ZnSe (space group R3m), +2% biaxial strain in the (0001) plane | HSE | lattice constant a: 4.109 Å | lattice parameter c: 39.10 Å | mass density: 5.031 g cm⁻³ | mean nearest-neighbour distance: 2.475 Å | minimum distance from Se to its nearest neighbors: 2.473 Å | longest Se–X distance (X = first-shell neighbor): 2.499 Å; vs expt.: unstrained ZnSe (F-43m): density = 5.27 g/cm³ (300 K)
scandium orthoarsenate (space group P2₁/c) | LDA | hole eff. mass (directional harmonic avg.): 2.001 mₑ
Tl₂PdCl₃Br (space group Amm2), [001] axis strained uniaxially by +1.6% | GGA-PBEsol | minimum optical phonon frequency ω_min at the Γ point (imaginary modes negative): 32.74 1/cm | mean electronic dielectric constant ε∞: 4.266 | direction-averaged n(0): 2.066
AgGa₂BiTe₂ (space group I-4m2) | LDA | average volume per atom: 29 Å^3/atom
MoIr₅ (space group Cmmm) | HSE (remark: without LO-TO splitting) | highest phonon wavenumber at q = 0 (without LO–TO splitting): 238 1/cm
Ti₂CuAl₈ (space group P4/mmm) | SevenNet-0 (machine-learned potential) | Hill shear modulus: 19.86 GPa | modulus of elasticity (Hill average): 55.58 GPa | stiffness matrix element C11: 126.5 GPa | stiffness matrix element C12: 75.64 GPa | stiffness matrix element C13: 78.78 GPa | stiffness matrix element C33: 112.1 GPa
Mg₃Zn₃S₂Te₄ (space group P3m1) | r²SCAN | ΔEf: -0.9 eV per atom
Ag₂InGaSeTe₃ (space group P1) | optPBE-vdW | ΔEf: -0.3 eV per atom
InAl3N4 (space group Pm), +2% biaxial strain in the (010) plane | GGA-PBEsol | E(ε) − E(0): 10.44 meV atom⁻¹ | avg. in-plane stress (+ = tension): 7.192 GPa
Ba₂SrIn₂As₄ (space group C2/m) | HSE | lattice constant a: 16.77 Å | b lattice parameter: 4.355 Å | lattice parameter c: 7.907 Å | mass density: 5.425 g cm⁻³ | mean nearest-neighbour distance: 2.851 Å | ∠(a, c) of the conventional cell: 109.0 °
HgAuBi2As2 (space group Pm) | GGA-PBEsol | Hill shear modulus: 19.84 GPa | modulus of elasticity (Hill average): 54.00 GPa | Poisson's ratio (Voigt–Reuss–Hill average): 0.361 | polycrystalline P-wave velocity: 2.874 km/s | transverse elastic wave velocity in the polycrystal: 1.340 km/s | θD from the mean sound velocity: 155.3 K
K₂ZnGeCl₆ (space group R3), -1.5% isotropic strain within the (10-10) plane | B3LYP | average volume per atom: 35 Å^3/atom
Ag₂CdGeSeTe₃ (space group Cm) | MACE-MPA-0 (machine-learned potential) | bulk modulus K: 35 GPa
CsVCl₆ (space group R-3) | HSE | calculated bandgap energy: 2.1 eV
Ag₂Ge₄Sb₅As (space group Cm) | GGA-PBEsol | ΔEf: 0.1 eV per atom
PbCd₃TeSSe₂ (space group Cm) | r²SCAN | static dielectric constant κ: 12
LiClF6 (space group R-3) | PET-MAD-S 1.6 (machine-learned potential) (remark: doubtful: it relaxed to a cell whose proportions differ from the given one's by over 8%; without LO-TO splitting) | highest phonon wavenumber at q = 0 (without LO–TO splitting): 663 1/cm
MnIrPtAu (space group Pmmm) | LDA (remark: not the ground state) | average volume per atom: 14 Å^3/atom
BaIrRhO₆ (space group P312), [0001] axis strained uniaxially by -1% | r²SCAN | lattice constant a: 5.282 Å | lattice parameter c: 5.510 Å | mass density: 6.590 g cm⁻³ | mean nearest-neighbour distance: 2.015 Å | minimum distance from Ir to its nearest neighbors: 1.928 Å | longest Ir–X distance (X = first-shell neighbor): 1.928 Å
La₂YTl₃S₃TeSe₂ (space group P1) | GGA-PBEsol | bulk modulus K: 39 GPa
FeAu₅ (space group Cmmm) | EAM (force field) | bulk modulus K: 178 GPa
Sr₂AsBr (space group R-3m) | LDA | calculated direct band gap: 1.124 eV
TlFeB₂O₆ (space group R-3), lattice parameters set to InFeB₂O₆ values | HSE (remark: without LO-TO splitting) | highest phonon wavenumber at q = 0 (without LO–TO splitting): 1282 1/cm
Mg2La2Ag3AuGa2 (space group C2) | TM (remark: doubtful: the cell isn't fully relaxed) | density of states within about 0.2 eV of the Fermi energy: 0.620 states/eV per atom
Zr₂CoRh (space group P4/mmm) | MACE-MPA-0 (machine-learned potential) | bulk modulus K: 141 GPa
Cs₂MgC₂O₆ (space group R-3m) | MACE-MPA-0 (machine-learned potential) | bulk modulus K: 22 GPa
MgPtPdGe (space group Pmmm) | MACE-MPA-0 (machine-learned potential) | minimum optical phonon frequency ω_min at the Γ point (imaginary modes negative): 36.52 1/cm
Ca₂Pt₃Cu (space group R-3m) | r2SCAN+SOC | density of states within about 0.2 eV of the Fermi energy: 0.544 states/eV per atom
K₂TeBr₃Cl₃ (space group Cm) | r2SCAN+rVV10 | average volume per atom: 31 Å^3/atom
Au₃Cu₅ (space group Cmmm), -1.2% isotropic strain within the (001) plane | r²SCAN | lattice constant a: 7.385 Å | b lattice parameter: 7.629 Å | lattice parameter c: 3.898 Å | mass density: 13.74 g cm⁻³ | mean nearest-neighbour distance: 2.620 Å | minimum distance from Cu to its nearest neighbors: 2.587 Å
SrZnPtO4 (space group P2/m) | r²SCAN | mass density: 7.085 g cm⁻³ | mean nearest-neighbour distance: 2.115 Å | lattice constant a: 5.327 Å | b lattice parameter: 3.203 Å | lattice parameter c: 5.966 Å | ∠(a, c) of the conventional cell: 108.4 °
CdPSeO₂ (space group C2/m) | HSE06+D3 | calculated direct band gap: 3.341 eV